## Cl diffusion in the Ru bulk
r²SCAN results
remark: this method missed its lab check
ΔE$_{sub}$ of Cl relative to the most stable Cl state there: 0.00 eV
energy of substitutional Cl paired with an Ru-site vacancy, relative to the lowest-energy Cl state there: 1.20 eV
relative energy of the Cl interstitial or interstitialcy, referenced to the most stable Cl state there: 3.12 eV

## interfacial diffusion of Cl at the Mo(110)/TaN(0001) coincidence interface with Ta-terminated WC-type TaN, 15:14 lattice match, 0.4° rotation, strains of 1.4% and -0.7% in TaN
RPBE results
remark: the same calculation in r2SCAN missed its lab check; an idealized interface
ΔE$_{sub}$ of Cl relative to the most stable Cl state there: 0.00 eV
relative energy of the Cl interstitial or interstitialcy, referenced to the most stable Cl state there: 0.77 eV

## Cl diffusion along the coherent interface of Rh(111) with Ru(0001), heterointerface cell of 1:1 surface cells at 0°, Ru lattice strained to fit by -0.6% and -0.6%
RPBE results
remark: the same calculation in r2SCAN missed its lab check; an idealized interface
ΔE$_{sub}$ of Cl relative to the most stable Cl state there: 0.00 eV
energy of substitutional Cl paired with an Rh-site vacancy, relative to the lowest-energy Cl state there: 0.44 eV
relative energy of the Cl interstitial or interstitialcy, referenced to the most stable Cl state there: 2.34 eV